Calculations on K2Ag2HfTe4 (C222) with r2SCAN+rVV10 yield a ρ of 5.50 g/cm3 and an E_coh of 3.60 eV/atom. With DFT-r2SCAN, we obtain for Co8Ge (I4/mmm) a formation enthalpy of 0.03 eV/atom. Calculations on La3Ti2O7 (I4/mmm) with DFT-r2SCAN yield an atomic volume of 13.2 Å^3/atom. Calculations on Cs4BiSbCl12 (P4/mmm) with DFT-HSE06 yield a computed energy band gap of 1.19 eV. Calculations on PbSn2F6 (P-1) with r2SCAN+rVV10 yield a ρ of 6.18 g/cm3, a signed distance to the hull of all other phases (positive above) of 24 meV atom⁻¹ and an E_coh of 4.18 eV/atom. With DFT-r2SCAN, we obtain for RbLuF4 (P-6) a ρ of 6.53 g/cm3, a signed distance to the hull of all other phases (positive above) of 104 meV atom⁻¹ and an E_coh of 5.28 eV/atom. Calculations on CaBe2Al2P4 (P-3m1) with DFT-r2SCAN yield a ρ of 2.41 g/cm3, a signed distance to the hull of all other phases (positive above) of 112 meV atom⁻¹ and an E_coh of 4.08 eV/atom. Calculations on ZrIBr2 (Amm2) with HSEsol yield an atomic volume of 36.1 Å^3/atom.